{"compound": "TiSi2", "space_group": "Fddd", "system": "randomly placed S atoms on Si sites, 6.2 per 100 lattice sites, or 9% of the Si sites", "method": "PBEsol", "typical dNN(S–S) [Å]": 3.15, "typical nearest-neighbor distance from S to Ti [Å]": 2.46, "typical nearest-neighbor distance from S to Si [Å]": 2.56, "typical dNN(Ti–Ti) [Å]": 3.11, "typical nearest-neighbor distance from Ti to Si [Å]": 2.52, "typical dNN(Si–Si) [Å]": 2.48}